{"formula": "orthorhombic HfNbSi₂", "sg": "Pmc2₁", "xc": "r2SCAN meta-GGA", "Hf 5d projected DOS at the Fermi level (states/eV per Hf atom)": 0.50, "Nb 4d projected DOS at the Fermi level (states/eV per Nb atom)": 0.79, "Si 3p projected DOS at the Fermi level (states/eV per Si atom)": 0.12}
{"formula": "monoclinic Cd₃F₆GeSe₂", "sg": "C2/m", "xc": "r2SCAN meta-GGA", "electron band mass [m0]": 0.33}
{"formula": "hexagonal GaHfNi", "sg": "P6̄2c", "xc": "r2SCAN meta-GGA", "theoretical fundamental gap including spin–orbit effects [eV]": 0.00}
{"formula": "tetragonal FeRh₄SiZn₂", "sg": "P4/mmm", "xc": "r2SCAN meta-GGA", "imaginary dielectric function ε2 (interband only) at 3 eV": 18, "imaginary dielectric function ε2 (interband only) at 5 eV": 6.5}
{"formula": "triclinic C₂₀H₁₂F₆O₄", "sg": "P1̄", "xc": "r²SCAN+rVV10", "distance to the convex hull [meV atom⁻¹]": 333, "cohesive energy Ec [eV atom⁻¹]": 5.18, "theoretical density [g/cm³]": 1.74}
{"formula": "CsAuS2", "sg": "P4/mbm", "xc": "r²SCAN+rVV10 shifted to the HSE06 gap", "real part of the refractive index at 589 nm with the electric field perpendicular to c": 2.35, "c-axis refractive index at 589 nm": 3.31}
{"formula": "trigonal BaF₆Mn₂", "sg": "P3̄1m", "xc": "HSE06 hybrid DFT", "theoretical bandgap energy [eV]": 4.60}
{"formula": "K3Mo2O6F3", "sg": "P63/mmc", "xc": "r2SCAN meta-GGA", "fluorine 2p occupation number per atom": 5.6, "occupied F 2p band center relative to the valence band maximum [eV]": -3.36}
{"formula": "Sc2HfZrN4", "sg": "P2/m", "xc": "r2SCAN meta-GGA", "unscreened Drude ħω_p [eV]": 6.54, "minimum unscreened plasma energy over polarizations [eV]": 6.39, "lowest plasmon frequency [eV]": 2.45, "above-plasmon transparency window width [eV]": 0.43, "−Re(ε)/Im(ε) at a wavelength of 633 nm": 5.2, "solar absorptivity of the opaque material [%]": 27}
{"formula": "PbHfBr6", "sg": "C2/m", "xc": "r²SCAN shifted to the HSE06 gap + spin-orbit coupling", "n(0)": 2.15, "electronic contribution to the dielectric constant": 4.63, "refractive index at a wavelength of 589 nm": 2.28, "long-wavelength birefringence": 0.178, "589 nm birefringence": 0.247, "Abbe number": 11}
{"formula": "NaFe2O3", "sg": "P21/m", "xc": "r²SCAN+U", "EFG tensor eigenvalue Vzz for Na [×10²¹ V/m²]": -0.91, "η of the EFG at Na": 0.11, "magnitude of the Na quadrupole coupling constant [MHz]": 2.30, "highest Na NQR frequency [MHz]": 1.15}
{"formula": "orthorhombic CsI₄Sn", "sg": "Cmcm", "xc": "r²SCAN+rVV10", "T_lum (film thickness 10 nm) [%]": 76, "width of the hyperbolic frequency range [eV]": 0.50, "absorptive part ε2 of the interband dielectric function averaged from 800 to 2500 nm": 2.7}